With RPBE//r2SCAN+rVV10, we obtain for the reaction HBr(g) → HBr(surface, split or whole) on initially bare amorphous HfO2, after adsorbing 0.8 HBr per nm² (1.20 nm² cell) (remark: not checked against measurements; one patch of a glass that a learned potential made) an average reaction energy from zero to this coverage of -1.82 eV. Calculations on the reaction 1/2 S2(g) → S(surface) on S-covered Al(110) at a coverage of 1.1 S atoms/nm², starting from the clean surface (0.90 nm² cell) with r2SCAN+rVV10 (remark: this method missed its lab check) yield an average reaction energy from zero to this coverage of -2.63 eV. Calculations on the reaction N(surface) + O2(g) → 2 O(surface) + 1/2 N2(g) on initially bare TiN(100), after replacing 11.2 N per nm² by 2 O each (0.71 nm² cell) with RPBE//r2SCAN+rVV10 (remark: not checked against measurements; a rebuilt layer, which a real surface needn't reach) yield an average reaction energy from zero to this coverage of -5.79 eV. With RPBE//r2SCAN+rVV10, we obtain for the reaction N(surface) + 3/2 Br2(g) → 3 Br(surface) + 1/2 N2(g) on initially bare AlN(10-10), after replacing 1.1 N per nm² by 3 Br each (0.93 nm² cell) (remark: not checked against measurements) an average reaction energy from zero to this coverage of -4.54 eV. Calculations on the reaction 1/2 Br2(g) → Br(surface) on Br-covered Cu(110) at a coverage of 1.4 Br atoms/nm², starting from the clean surface (0.72 nm² cell) with rev-vdW-DF2//r2SCAN+rVV10 (remark: r2SCAN+rVV10 missed its lab check) yield an average reaction energy from zero to this coverage of -2.01 eV. Calculations on the reaction OH(surface) + HF(g) → F(surface) + H2O(g) on Si0.5Ge0.5(100), with OH on each dimer's Si and H on its Ge, on alternate sides of the row, after replacing 0.8 OH per nm² by F (1.23 nm² cell) with r2SCAN+rVV10 (remark: this method missed its lab check on metals; one random arrangement of the alloy) yield an average reaction energy from zero to this coverage of -0.40 eV. Calculations on the reaction NH2(surface) + 1/2 Cl2(g) → Cl(surface) + 1/2 N2(g) + H2(g) on β-Si3N4(0001) with 6.0 NH2 and 6.0 NH per nm², after replacing 0.7 NH2 per nm² by Cl (1.50 nm² cell) with HSE06//r2SCAN+rVV10 (remark: not checked against measurements) yield an average reaction energy from zero to this coverage of -0.30 eV. Calculations on the reaction HCl(g) → Cl(surface) + 1/2 H2(g) on Cl-covered Si(100) at 13.5 Cl atoms/nm², starting from the clean p(2×2) buckled-dimer surface (1.18 nm² cell) with HSE06//r2SCAN+rVV10 (remark: r2SCAN+rVV10 missed its lab check on metals; a rebuilt layer, which a real surface needn't reach) yield an average reaction energy from zero to this coverage of -1.02 eV. Calculations on the reaction O(surface) + F2(g) → 2 F(surface) + 1/2 O2(g) on rearranged F-bearing amorphous SiO2 surface in which 2.8 O atoms per nm² have each been replaced by 2 F (1.45 nm² cell) with RPBE//r2SCAN+rVV10 (remark: not checked against measurements; one patch of a glass that a learned potential made) yield an average reaction energy from zero to this coverage of -3.92 eV. Calculations on the reaction HF(g) → HF(surface, split or whole) on initially clean wurtzite ZnO(10-10) surface after adsorption of 3.0 HF molecules per nm² (1.34 nm² cell) with RPBE//r2SCAN+rVV10 (remark: not checked against measurements) yield an average reaction energy from zero to this coverage of -1.27 eV and a mean ΔE_rxn from 1.5 nm⁻² up to this coverage of -1.24 eV. Calculations on the reaction Cl(g) → Cl(surface) on initially bare Ag(100), after adsorbing 3.0 Cl per nm² (1.33 nm² cell) with rev-vdW-DF2//r2SCAN+rVV10 (remark: r2SCAN+rVV10 missed its lab check) yield an average reaction energy from zero to this coverage of -3.22 eV. With rev-vdW-DF2//r2SCAN+rVV10, we obtain for the reaction HI(g) → I(surface) + 1/2 H2(g) on initially bare Pt(111), after adsorbing 3.7 I per nm² (0.80 nm² cell) (remark: r2SCAN+rVV10 missed its lab check; r2SCAN+rVV10's magnetism here may be an artefact) an average reaction energy from zero to this coverage of -1.69 eV. With r2SCAN+rVV10, we obtain for the reaction O(surface) + 2 HF(g) → 2 F(surface) + H2O(g) on initially adsorbate-free β-Ga2O3(010) surface in a rearranged configuration, with O atoms replaced at an areal density of 0.7 nm⁻², each by 2 F (1.37 nm² cell) (remark: not checked against measurements; a rebuilt layer, which a real surface needn't reach) an average reaction energy from zero to this coverage of -2.51 eV. With r2SCAN+rVV10, we obtain for the reaction HF(g) → HF(surface, split or whole) on GaN(0001) (0.75 ML OH and 0.25 ML H2O filling the Ga top sites) + 1.0 HF adsorbed per nm² (1.05 nm² cell) (remark: not checked against measurements; the polar slab has an unscreened field; the starting surface has a lower form) an average reaction energy from zero to this coverage of -1.30 eV. With HSE06//r2SCAN+rVV10, we obtain for the reaction O(surface) + 2 HF(g) → 2 F(surface) + H2O(g) on initially clean rutile TiO2(110) with 0.9 O atoms per nm² each replaced by 2 F atoms (1.15 nm² cell) (remark: not checked against measurements; a rebuilt layer, which a real surface needn't reach; sensitive to the slab's thickness) an average reaction energy from zero to this coverage of -1.82 eV. With r2SCAN+rVV10, we obtain for the reaction O(g) → O(surface) on initially unpassivated, dimerized diamond (100) in the symmetric (2×1) structure, after adsorbing 7.9 oxygen atoms per nm² (1.01 nm² cell) (remark: this method missed its lab check on metals; a rebuilt layer, which a real surface needn't reach; r2SCAN+rVV10's magnetism here may be an artefact) an average reaction energy from zero to this coverage of -5.70 eV. Calculations on the reaction H(g) → H(surface) on initially bare Ge(100), with buckled dimers (p(2×2)), after adsorbing 9.4 H per nm² (1.28 nm² cell) with r2SCAN+rVV10 (remark: this method missed its lab check on metals; a rebuilt layer, which a real surface needn't reach) yield an average reaction energy from zero to this coverage of -2.78 eV. With r2SCAN+rVV10, we obtain for the reaction 1/2 F2(g) → F(surface) on F/O/Ru(0001) coadsorption system (4.0 F/nm² added to 1/4 ML of hcp-site O in a 2×2 pattern) (1.01 nm² cell) (remark: this method missed its lab check) an average reaction energy from zero to this coverage of -3.18 eV. Calculations on the reaction H(g) → H(surface) on H-covered Ir(100) at a coverage of 10.2 H atoms/nm², starting from the clean surface (1.18 nm² cell) with RPBE//r2SCAN+rVV10 (remark: r2SCAN+rVV10 missed its lab check) yield an average reaction energy from zero to this coverage of -2.81 eV. With r2SCAN+rVV10, we obtain for the reaction 1/2 F2(g) → F(surface) on F-covered Mo(110) at a coverage of 7.2 F atoms/nm², starting from the clean surface (0.84 nm² cell) (remark: this method missed its lab check) an average reaction energy from zero to this coverage of -4.38 eV and a mean ΔE_rxn from 4.8 nm⁻² up to this coverage of -4.42 eV. Calculations on the reaction HF(g) → HF(surface, split or whole) on previously adsorbate-free (110) face of GaAs loaded with 6.7 HF per square nanometer (1.35 nm² cell) with HSE06//r2SCAN+rVV10 (remark: r2SCAN+rVV10 missed its lab check on metals) yield an average reaction energy from zero to this coverage of -0.70 eV and a mean ΔE_rxn from 4.4 nm⁻² up to this coverage of -0.38 eV. Calculations on the reaction Br(g) → Br(surface) on initially bare NiAl(110), after adsorbing 4.3 Br per nm² (0.92 nm² cell) with r2SCAN+rVV10 (remark: this method missed its lab check) yield an average reaction energy from zero to this coverage of -3.13 eV. Calculations on the reaction OH(surface) + 1/2 F2(g) → F(surface) + 1/2 O2(g) + 1/2 H2(g) on F-substituted hydroxylated α-Al2O3(0001), initially 15.3 bridging OH per nm², with 0.7 per nm² of them replaced by F (1.37 nm² cell) with RPBE//r2SCAN+rVV10 (remark: not checked against measurements) yield an average reaction energy from zero to this coverage of -1.16 eV. Calculations on the reaction HBr(g) → HBr(surface, split or whole) on InGaZnO4 (amorphous, initially bare) after HBr adsorption to a surface coverage of 6.0 per square nanometer (1.16 nm² cell) with RPBE//r2SCAN+rVV10 (remark: not checked against measurements; a rebuilt layer, which a real surface needn't reach; one patch of a glass that a learned potential made) yield an average reaction energy from zero to this coverage of -1.35 eV and a mean ΔE_rxn from 3.4 nm⁻² up to this coverage of -0.85 eV.